Computed values

r2SCAN+rVV10 run on Ca2BaBr6 (Pbcn) finished: net magnetic moment μ = 0.00 Bohr magnetons per atom
r2SCAN+rVV10 run on RbGe3AsS5 (Cc) finished: net magnetic moment μ = 0.00 Bohr magnetons per atom
r2SCAN meta-GGA run on Mo2Y5O12 (C2/m) finished: net magnetic moment μ = 0.05 Bohr magnetons per atom
r2SCAN meta-GGA run on Rh2CsSb2 (I4/mmm) finished: net magnetic moment μ = 0.00 Bohr magnetons per atom
r2SCAN+U+rVV10 run on Fe3O4 (Imma) finished: net magnetic moment μ = 0.57 Bohr magnetons per atom; vs lab value: Fe3O4 (Fd-3m): saturation moment per atom 0.586 μB (approximate)
r2SCAN meta-GGA run on NaMn2AsS (P3m1) finished: net magnetic moment μ = 0.00 Bohr magnetons per atom
r2SCAN meta-GGA run on Al4Ba7Ge9 (Fmm2) finished: net magnetic moment μ = 0.00 Bohr magnetons per atom
GGA-PBE run on CaCu3Pt4O12 (Im-3) finished: net magnetic moment μ = 0.15 Bohr magnetons per atom
r2SCAN+rVV10 run on Ta3Ti2C3Br (P-3m1) finished: net magnetic moment μ = 0.00 Bohr magnetons per atom
r2SCAN meta-GGA run on TaON (Pmn2_1) finished: net magnetic moment μ = 0.00 Bohr magnetons per atom
r2SCAN+U run on CoO (P42/mnm) finished: net magnetic moment μ = 0.00 Bohr magnetons per atom
r2SCAN meta-GGA run on Li2BaEuF6 (Fm-3m) finished: net magnetic moment μ = 0.70 Bohr magnetons per atom
r2SCAN meta-GGA run on Ca6NiGaSn (Immm) finished: net magnetic moment μ = 0.00 Bohr magnetons per atom
GGA-PBE run on Re2B2P (P6_3/mmc) finished: net magnetic moment μ = 0.00 Bohr magnetons per atom
r2SCAN+rVV10 run on ordered Cs1.5Rb0.5O (R-3m) finished: net magnetic moment μ = 0.00 Bohr magnetons per atom
GGA-PBE run on HfOsB (Pnma) finished: net magnetic moment μ = 0.00 Bohr magnetons per atom